We ran DFT (r2SCAN) on the ($\mathrm{O_{i}}$ + $\mathrm{O_{i}}$) complex in beta-N$_{4}$Si$_{3}$ (charge 0, on the N site with 3 Si at 1.73 to 1.74 Å, atom: N with 1 N at 1.25 Å and 1 Si at 1.72 Å, part of the defect) and found that its ground-state Bader charge of N is -0.68 e.